Simulation summary

[HSE06 + spin-orbit coupling] Wadsley–Roth Nb₉VO₂₅, hole-type charge carriers (remark: The holes are so heavy that they may hop rather than move in bands, which the calculation assumes): (S²σ/τ)_max at T = 300 K = 5.4 ×10¹⁰ W/(m K² s), (S²σ/τ)_max at T = 600 K = 8.8 ×10¹⁰ W/(m K² s)